{"compound": "diamond-cubic Ge", "system": "tin–hydrogen complex (Sn_Ge–H_i), N↑ − N↓ equivalent to 1 μB at q = 0 and 0 μB at q = -1", "method": "DD-r²SCAN", "remark": "one charge is never the lowest (negative U); such values missed their lab check", "vertical emission energy if radiative (electron capture at charge 0) [eV]": 0.38, "vertical photoionization energy (electron release from charge -1) [eV]": 0.57, "vertical emission energy if radiative (hole capture at charge -1) [eV]": 0.14, "vertical photoionization energy (hole release from charge 0) [eV]": 0.33}
{"compound": "gas-phase oxidative-addition TS for Ni(CO)3 + SiH2Cl2 → Ni(SiH2Cl)Cl(CO)3", "system": "singlet reaction channel", "method": "ωB97X-D3(BJ)", "magnitude of the imaginary frequency [cm-1]": 52, "C-Si distance (shorter additional bond between the two reactants) [Å]": 2.65, "C-Si Mayer bond order (shorter additional bond between the two reactants)": 0.17, "C-Si distance (longer additional bond between the two reactants) [Å]": 2.67, "C-Si Mayer bond order (longer additional bond between the two reactants)": 0.18, "total Hirshfeld charge on the first reactant's atoms [e]": 0.33}
{"compound": "non-crystalline In–Ga–Zn oxide with [In]:[Ga]:[Zn] = 4:1:1", "system": "O atom (bonded to 2 In and 2 Zn at 1.97 to 2.21 Å), quenched sample no. 4, free of defects", "method": "HSE06 on r²SCAN geometries", "remark": "such values missed their lab check; a learned potential made the glass", "quadrupole coupling C_Q of ¹⁷O [MHz]": 2.08}
{"compound": "MoO2(O2)(OH)⁻ (aq)", "system": "roughly trigonal bipyramidal, singlet, ligand bound by 2 O; ligand, in any protonation state: peroxide", "method": "ωB97M-V/SMD//B3LYP-D4 with 12 explicit outer waters", "total intrinsic atomic orbital charge on the outer waters [e]": -0.22}
{"compound": "the gas-phase dissociative electron attachment e⁻ + MeN=CH2 → CH3NCH + H⁻", "system": "parent molecule: N-methylmethanimine", "method": "r²SCAN-D4//ωB97X-D3(BJ)", "remark": "not checked against measurements", "thermochemical threshold energy at 0 K [eV]": 3.25}
{"compound": "Si0.5Ge0.5(100) surface with OH on the Si atom and H on the Ge atom of every dimer, on alternating sides of the dimer row", "system": "etch step (*Ge)(*GeH)(*Si)Si(OH) + H2O(g) → (*GeH)(*Si)Si(OH)2 + *GeH (H2O breaking the Si-Ge back bond), initial d(Si–O) = 1.66 Å, d(Si–Si) = 2.36 Å, d(Si–Ge) = 2.39 and 2.47 Å at the reacting Si, 2.39 Å bond cleaved, 1.22 nm² supercell", "method": "r²SCAN+rVV10", "remark": "one random arrangement of the alloy", "zero-point correction to the activation barrier (from the adsorbed state) [eV]": -0.04, "zero-point correction to the transition-state energy (relative to the separated reactants) [eV]": 0.07, "zero-point correction to the adsorption energy before reaction [eV]": 0.11, "zero-point correction to the reaction energy (from the separated reactants to the product) [eV]": 0.04}
{"compound": "an isolated pair of neutral Sn and Ir atoms", "system": "lowest electronic state found, spin-unrestricted", "method": "scalar-relativistic r²SCAN", "expectation value of S² (0.9 Å apart)": 0.76, "expectation value of S² (1 Å apart)": 0.76, "expectation value of S² (1.1 Å apart)": 0.76, "expectation value of S² (1.2 Å apart)": 0.76, "expectation value of S² (1.3 Å apart)": 0.76, "expectation value of S² (1.4 Å apart)": 0.76}
{"compound": "Mo (110), bare", "system": "reaction Mo(NtBu)2(NMe2)2 → Mo(NtBu)(NMe2)2* + NtBu* (Mo(NtBu)2(NMe2)2 = bis(tert-butylimido)bis(dimethylamido)molybdenum) at a full inhibitor layer of trimethoxy(propyl)silane (bound by Si(nPr)(OMe)3 → SiC5H13O2* + CH2O* + ½ H2; 2.0 per nm²), less one molecule per cell,, A = 1.54 nm² per cell", "method": "rev-vdW-DF2//r²SCAN+rVV10", "remark": "not checked against measurements; a structure isn't fully relaxed; the inhibitors move aside, over an unknown barrier; the top may be a constrained point on the way into the layer", "transition-state energy (relative to the separated reactants) [eV]": 3.25, "shift of the transition-state energy by the inhibitor (inhibited less uninhibited surface, each at its best site) [eV]": 7.45}
{"compound": "non-crystalline In–Ga–Zn oxide with [In]:[Ga]:[Zn] = 2:1:1", "system": "O atom (of a hydroxyl; neighbours In at 2.07 Å (which has 5 O), Zn at 2.15 Å (4 O); H at 0.976 Å; 0.98 Å from the defect) at an O vacancy holding two H (charge +2; as one H on metal and a hydroxyl; the missing O was bonded to 2 In and 2 Zn; nearest metals Zn at 1.9 Å, In at 2.2 Å, In at 2.2 Å, Zn at 2.6 Å and Zn at 3.5 Å)", "method": "LAK ΔSCF on r²SCAN geometries", "remark": "a learned potential made the glass; without the cell's charged background, about 0.2 eV higher per unit of positive charge", "core-level O 1s binding-energy shift (relative to its element's mean in the defect-free film) [eV]": 1.33}
{"compound": "cubic PtAl2", "space_group": "Fm-3m, No. 225", "system": "Cl_i diffusion, P_Cl2 = 1 bar, hypothetical dilute solution with compound formation suppressed", "method": "r²SCAN+rVV10 + harmonic transition-state theory on rescaled r²SCAN geometries and vibrations", "remark": "not checked against measurements; a lower, broken-up form of the interstitial isn't counted; an unconverged hop may be higher; the barrier differs much at the rougher settings that chose the path", "log10 of the permeability in atoms/(m s) (100 °C)": -16.3, "log10 of the permeability in atoms/(m s) (400 °C)": -0.9, "log10 of the permeability in atoms/(m s) (800 °C)": 6.3}
{"compound": "gas-phase silylation reaction NbCl5 + SiH2Cl2 → Nb(SiHCl2)Cl4 + HCl", "method": "PBE0-D3(BJ)//ωB97X-D3(BJ)", "remark": "not checked against measurements", "activation enthalpy at 298 K (from separated reactants, singlet path) [kJ/mol]": 105.5}
{"compound": "a-InGaZnO4 (cooling rate 270 K/ps)", "system": "Zn atom (bonded to 4 O; 2.97 Å from the defect) at interstitial H (charge -1; as a hydroxyl; nearest metals Zn at 2.5 Å, Ga at 2.8 Å, In at 2.9 Å, Zn at 3.0 Å and Ga at 3.1 Å)", "method": "r2SCAN meta-GGA", "remark": "not checked against measurements; a learned potential made the glass; metals trap two of the electrons, and in HSE06 such forms are almost never as stable as charge +1; includes a lasting rearrangement of the glass; without the cell's charged background, about 0.2 eV higher per unit of positive charge; with the core hole its sign may differ", "initial-state Zn 1s binding-energy shift (relative to its element's mean in the defect-free film) [eV]": 0.10, "initial-state Zn 1s binding-energy shift (relative to the same atom without the defect) [eV]": -0.30}